First-principles data

Formula; System; Method; Remark; Result
fluorosilicate glass (SiOF) with 7% F (modelled as Si36F8O68); one Ne atom; r2SCAN+rVV10; "not checked against measurements; the glass is a bond-switching model"; "E(host + gas) − E(host) − E(free gas) at the most stable site (median of 5 cells) -0.15 eV; zero-point-corrected solution energy at the lowest-energy site (gas-phase reference, negative when bound, median over 5 cells) -0.14 eV"
freestanding (111)-oriented film of cubic ZrO₂ (P-43m, 5 cation layers thick); at -3% biaxial strain, bare, held to its symmetry; one-shot HSE06 on r2SCAN+rVV10 orbitals and geometries; "not checked against measurements; keeps its phase only while its symmetry is held; the k-mesh can miss a band edge"; "electron affinity E_vac − EC (bulk EC, surface with positive bound polarization charge) 2.21 eV; electron affinity χ of the negatively poled surface, referenced to the bulk conduction band minimum 2.71 eV"
alpha-quartz SiO₂; germanium–fluorine defect pair (Ge_Si–F_O), charge 0, C1 symmetry, local vibrational mode: the only one, mainly a stretch of Si-F, in a phonon gap; PBEsol at r2SCAN's lattice; its lab check passed, but had no case like this; harmonic vibrational wavenumber 930 1/cm
non-crystalline In–Ga–Zn oxide with [In]:[Ga]:[Zn] = 1:3:2; "O vacancy (charge +1; the missing O was bonded to 1 In, 1 Ga and 2 Zn; nearest metals Ga at 1.6 Å, Zn at 1.8 Å, In at 2.6 Å, Zn at 2.8 Å and Ga at 3.4 Å)"; HSE06; "not checked against measurements; a learned potential made the glass"; relative energy E_rel (zero at the mean of the two neighboring charge states, positive for a never-stable form) 0.95 eV
elementary step SiHCl₂* + * → SiCl₂* + H* on Mo₅Si₃(110) with Si termination; -; r2SCAN+rVV10//rev-vdW-DF2; not checked against measurements; ΔrE for separately adsorbed species -0.10 eV
Al/Sc-terminated Al₃Sc(111) with adsorbed CH₃C; -; optB88-vdW//rev-vdW-DF2; the same calculation in rev-vdW-DF2 missed its lab check; reaction energy of formation from gaseous CH₄ and gaseous H₂ 1.90 eV
SiGe:N (F-43m, N_N = 3.7×10²⁰ cm⁻³, 1.56% of Si sites); ordered alloy phase, periodic dopants in the neutral charge state, undoped r2SCAN lattice vectors, spin-orbit effects omitted; LAK on r2SCAN geometries; not checked against measurements; cell volume times rms matrix element of the dopant potential between conduction states separated by 0.57 Å⁻¹ and lying 0.04 eV from the band edge 140 eV Å³
clean Cu(111) surface; "surface Cu atom (bonded to 9 Cu, and to N of the adsorbate; 0.1 Å above the adsorbate-free surface's top heavy atom; one of 2 alike) beside intact adsorbed ethylenediamine, coverage = 1.14/nm2"; RPBE ΔSCF on r2SCAN+rVV10 geometries; its lab check passed, but had no case like this; "binding energy Eb of the copper 2p3/2 level with respect to the Fermi energy after calibration to one experimental line 932.54 eV; Cu 2p3/2 BE shift from the substrate signal -0.27 eV"